Simulation summary

MgHf2Ir3 (space group P4/mmm), (101) surface, 12.0 Å film by HSE06 (remark: doubtful: it includes the strain energy of another functional's geometry) -> surface energy 2.4 J/m²
MgRh$_2$Si (space group Fm-3m) by r2SCAN -> lattice constant a 5.951 Å, density 8.138 g/cm³, mean distance to the nearest neighbour 2.577 Å, mean distance from Si to its 8 nearest neighbours 2.577 Å
Fe2TmSi2 (space group I4/mmm) by HSE06 -> net moment 0.8 μB per atom
WSTe (space group Pm), two-dimensional crystal, 1 monolayer by rVV10 -> mean electron mass 0.40 electron masses
WRh3 (space group I4/mmm) by PBEsol -> elastic constant C33 481.7 GPa, elastic constant C44 209.7 GPa, Poisson's ratio (Hill average) 0.272, longitudinal speed of sound in a polycrystal 6.088 km/s, transverse speed of sound in a polycrystal 3.409 km/s, elastic Debye temperature 469.7 K
Sc5Bi4Se (space group I4/mmm), (100) surface, 8.3 Å film by HSE06 -> calculated band gap 0.0 eV
ordered Ga$_{0.5}$Al$_{0.5}$Te$_{0.5}$S$_{0.5}$ (space group P3m1), Bi$_{Te}$ defect, sublattice concentration 1/9 by BEEF-vdW -> substitution energy 1.4 eV
LaCoN$_3$ (space group C2/m), (010)-oriented surface, 6.0 Å thin film by r2SCAN -> surface energy 0.9 J/m²